Simulation summary

BaLa2MgS5 in I4/mcm; PET-OMat-S (machine-learned potential); lowest optical-branch frequency at the BZ center (negative for an imaginary mode) 48.45 cm⁻¹
tetragonal PdCeAs<sub>2</sub> in P4/nmm, no. 129; r2SCAN; lowest optical-branch frequency at the BZ center (negative for an imaginary mode) 54.77 cm⁻¹
tetragonal Zn<sub>3</sub>FeLu<sub>4</sub> in P4/mmm, no. 123; r2SCAN; lowest optical-branch frequency at the BZ center (negative for an imaginary mode) 51.64 cm⁻¹
cubic GaCoMnTi in F-43m, no. 216; MACE-MPA-0 (machine-learned potential); lowest optical-branch frequency at the BZ center (negative for an imaginary mode) 210.4 cm⁻¹
CO2 in P42/mnm; LDA; lowest optical-branch frequency at the BZ center (negative for an imaginary mode) 126.2 cm⁻¹
monoclinic C<sub>3</sub>H<sub>6</sub>N<sub>6</sub>O<sub>5</sub> in P2<sub>1</sub>/c, no. 14, at a pressure of 3 GPa; r2SCAN+D3(BJ); lowest optical-branch frequency at the BZ center (negative for an imaginary mode) 42.17 cm⁻¹
Ga4AlInN6 in Cmmm, -0.8% uniaxial strain along [001]; PBEsol; lowest optical-branch frequency at the BZ center (negative for an imaginary mode) 114.6 cm⁻¹
UNiP2 in P4/nmm; PET-OMat-S (machine-learned potential); lowest optical-branch frequency at the BZ center (negative for an imaginary mode) 79.96 cm⁻¹
BiCuO2 in R-3m; PBEsol; lowest optical-branch frequency at the BZ center (negative for an imaginary mode) 54.51 cm⁻¹
Sr2LiAgIn4Pb2 in Amm2; PET-OMat-S (machine-learned potential); lowest optical-branch frequency at the BZ center (negative for an imaginary mode) 27.90 cm⁻¹
tetragonal Nb<sub>2</sub>CuSb<sub>3</sub> in P-4m2, no. 115; SOGGA; lowest optical-branch frequency at the BZ center (negative for an imaginary mode) 94.24 cm⁻¹
rhombohedral Al<sub>5</sub>Ni<sub>2</sub>Co<sub>2</sub>Pt in R3m, no. 160; PET-OMat-S (machine-learned potential); lowest optical-branch frequency at the BZ center (negative for an imaginary mode) 76.91 cm⁻¹
monoclinic K<sub>4</sub>RbCsI<sub>6</sub> in C2/m, no. 12; PET-OMat-S (machine-learned potential); lowest optical-branch frequency at the BZ center (negative for an imaginary mode) 26.39 cm⁻¹
Hf2TaSnS8 in P3m1; rVV10; lowest optical-branch frequency at the BZ center (negative for an imaginary mode) 16.80 cm⁻¹
TiS<sub>2</sub>, atomically thin sheet; PBEsol; lowest optical-branch frequency at the BZ center (negative for an imaginary mode) 154.7 cm⁻¹
ScAl3P4S12Se4 in P1; SevenNet-0+D3(BJ) (machine-learned potential); lowest optical-branch frequency at the BZ center (negative for an imaginary mode) 46.83 cm⁻¹